Computed values

Q: What does r2SCAN+U give for Ni5SnO4(BO3)2 (Pnma)?
A: The effective hole mass parallel to b is 2.8 mₑ, the effective mass of holes in the c direction is 2.9 mₑ and the hole effective mass along a is 18 mₑ.